Calculated properties

In2ZnY (#123) by TPSS (remark: doubtful: it includes the strain energy of another functional's geometry) -> formation energy -0.4 eV atom⁻¹